{"formula": "amorphous indium gallium oxide with an atomic In:Ga ratio of 1:1", "case": "O atom (bonded to 1 In and 2 Ga at 1.84 to 2.15 Å), non-defective cell, melt-quench realization 7", "xc": "DFT (r2SCAN)", "remark": "such values missed their lab check; a learned potential made the glass", "C_Q(¹⁷O) [MHz]": 5.24, "η (EFG)": 0.69}
{"formula": "α-cristobalite SiO2(101) with 4.9 single silanols per nm²", "case": "reaction O-H* + O-AlMe2* → (O)2AlMe* + CH4 (later ligand exchange; following O-H* + AlMe3 → O-AlMe2* + CH4; the grafted Al is bonded to one O and one OH of the surface), 1.63 nm² cell", "xc": "transition-state theory on r²SCAN+rVV10", "remark": "this method missed its lab check on barriers", "decimal log of the per-second rate constant for surmounting the reaction barrier at 100 °C": 7.0, "decimal log of the per-second rate constant for surmounting the reaction barrier at 200 °C": 8.4, "decimal log of the per-second rate constant for surmounting the reaction barrier at 300 °C": 9.3, "decimal log of the per-second rate constant for surmounting the reaction barrier at 400 °C": 9.9}
{"formula": "tetragonal GeSi3", "sg": "P-4m2", "case": "magnesium substituting for silicon (Mg_Si), ordered alloy, Wyckoff position 2g with 2 Si and 2 Ge neighbors at an average distance of 2.38 Å, most favorable growth conditions for this defect, Δμ_Mg = -0.53 eV, Δμ_Si = 0 eV", "xc": "r²SCAN with HSE06 band edges", "remark": "not checked against measurements", "charge-state -1 formation energy (E_F at the VB maximum) [eV]": 3.25, "charge-state -2 formation energy (E_F at the VB maximum) [eV]": 3.98, "E_form (E_F at midgap) [eV]": 2.79}
{"formula": "wz-ZnO:Li,Al with 25% Li and 25% Al as percentages of all cation sites", "case": "stress-free, one Zn24Li12Al12O48 SQS, homogeneous ferroelectric reversal along the path through the layered-hexagonal nonpolar reference", "xc": "DFT (r2SCAN)", "remark": "the same calculation in r2SCAN+rVV10 missed its lab check; real films switch at far lower fields", "ideal coercive field from the steepest point of the switching energy profile, forward [MV/cm]": 17.1, "intrinsic coercive field for backward switching, from the steepest slope of the energy path [MV/cm]": 18.3}
{"formula": "zinc-blende AlAs", "sg": "F-43m", "case": "vacancy–hydrogen complex (V_As–H_i), charge 0, atom: As with 4 Al at 2.47 to 2.53 Å, 3.8 Å from the defect", "xc": "HSE06 ΔSCF on r²SCAN geometries", "remark": "such values missed their lab check; one k-point can split like atoms by about 0.3 eV", "change in arsenic 3d binding energy from its perfect-crystal value [eV]": 0.13}
{"formula": "Pd at the Σ11 (113)[1-10] symmetric tilt grain boundary in fcc Rh", "case": "one solute atom per 0.84 nm²", "xc": "RPBE", "remark": "only its sign in r2SCAN was checked against measurements", "Rice-Wang change in cleavage work per impurity atom (negative when embrittling), impurity at its minimum-energy site on either cleaved surface [eV]": -0.48}
{"formula": "gas-phase formation of MoOCl2I2 and HCl from MoOCl3I and HI by protonolysis", "xc": "ωB97X-D3(BJ)", "singlet TS entropy relative to isolated reactants (T = 298 K, p = 1 bar) [J/(mol K)]": -159.4, "ZPE(TS) − ΣZPE(isolated reactants) for the singlet path [kJ mol⁻¹]": 0.1}
{"formula": "clean Si0.25Ge0.75(001) with the 2×1 reconstruction", "case": "band of the Si-H stretch of SiH bonded to two Ge and Si (one mode per cell) at the reacting site after the step BH3(g) → BH2* + H* (at the two atoms of one dimer (bare Si and bare Si)), in-plane cell area of 2.5 nm²", "xc": "rev-vdW-DF2", "remark": "not checked against measurements; the product may have lower forms", "absolute IR intensity A per cell (E-field perpendicular to the surface) [km/mol]": 7.8}
{"formula": "monoclinic HfO2", "sg": "P21/c", "case": "magnesium–scandium complex (Mg_Hf–Sc_Hf), charge 0, spin 1/2, about C1 symmetry, nucleus: O with 1 O at 1.33 Å, 1 Mg at 2.28 Å and 1 Hf at 2.31 Å, 1.33 Å from the atom with the most spin", "xc": "DD-PBE0 on HSE06 geometries", "remark": "the sign means little, as η is near 1", "¹⁷O quadrupolar coupling constant C_Q [MHz]": 15.2}
{"formula": "Cu(110) (clean surface)", "case": "ordered monolayer of the thiol C4H10S (R-SH → RS* + ½ H2, R = butyl), 5.58 molecules per square nanometre, with 1 in the computational cell", "xc": "BEEF-vdW on rev-vdW-DF2 geometries", "remark": "not checked against measurements", "work function Φ of the uncoated substrate [eV]": 4.65}
{"formula": "Ag(100) slab, initially bare, with O surface coverage of 18.1 atoms per square nanometre", "case": "removal of one surface atom as AgO(g), surface area of 1.33 nm² per cell", "xc": "r²SCAN+rVV10", "remark": "not checked against measurements; a rebuilt layer, which a real surface needn't reach; an upper bound; the slab may be too thin", "removal energy at the easiest site found, with any ligands taken from the surface [eV]": 4.62}
{"formula": "adsorbate-free Ta (110) facet", "case": "C atom (in C10H8Mg; bonded to H and 2 C, and to 3 Ta of the surface) of reacted MgCp2 (split into C10H8Mg (on Ta) and 2 × H (on Ta)), surface coverage 0.81 nm⁻²", "xc": "PBEsol ΔSCF on r²SCAN+rVV10 geometries", "remark": "not checked against measurements; other products may be lower", "core-level C 1s binding-energy shift (relative to C bonded to H, 2 C and Mg in gaseous MgCp2, after adding the adsorbate-free surface's work function) [eV]": -0.39}